Computed values

HSE06 run on CuLaSrO₄ (I4mm) finished: calculated smallest valence-to-conduction band separation at the same k-point = 2.05 eV, volumetric mass density = 6.44 g/cm³, formation energy with respect to competing phases = 55 meV atom⁻¹
r2SCAN run on Pt₂LaO₄ (I4₁/a) finished: E_f = -1.78 eV atom⁻¹
HSE06 run on BeB₂C₂ (Cc) finished: calculated E_g = 2.18 eV
HSE06 run on BeSO4 (I-4) finished: calculated E_g = 9.10 eV
r2SCAN+U run on ZnMnSi2O6 (C2/c) finished: magnetic moment = 0.00 μB per atom
r2SCAN+U run on inverse spinel NiFe2O4 (Imma) finished: exchange splitting of the conduction band minimum = 0.67 eV
r2SCAN run on Mo₂VO₆ (P4₂/mnm) finished: volumetric mass density = 5.89 g/cm³, cohesive energy = 5.93 eV atom⁻¹, DOS at E_F = 0.31 per eV per atom
r2SCAN+rVV10 run on CuZrSiAs (P4/nmm) finished: calculated E_g = 0.00 eV
G0W0@r2SCAN (with r2SCAN's spin-orbit coupling added) run on Lu2HgS2F4 (P-3m1) finished: calculated minimum direct band gap (G0W0+SOC) = 3.37 eV, lowest direct bandgap relative to the fundamental bandgap (one-shot GW with spin-orbit interaction) = 0.45 eV
r2SCAN run on La2PtSi2 (Cm) finished: volumetric mass density = 7.37 g/cm³, formation energy with respect to competing phases = 28 meV atom⁻¹, cohesive energy = 5.63 eV atom⁻¹, DOS at E_F = 0.52 per eV per atom
r2SCAN+rVV10 run on Hf3Se2S4 (C2/m) finished: volumetric mass density = 6.48 g/cm³, formation energy with respect to competing phases = 1 meV atom⁻¹, cohesive energy = 5.91 eV atom⁻¹
r2SCAN+rVV10 run on Li2Pt(OH)6 (R3) finished: average volume per atom = 7.4 Å³ per atom
r2SCAN run on W5CoC6 (P-62m) finished: E_f = 0.09 eV atom⁻¹
r2SCAN run on Ti₄ZrN₅ (C2/m) finished: average volume per atom = 10.0 Å³ per atom
r2SCAN run on MnCs₃F₇ (P4/mbm) finished: E_f = -3.00 eV atom⁻¹
r2SCAN run on Ir₃MnC (Pm3̄m) finished: magnetic moment = 0.00 μB per atom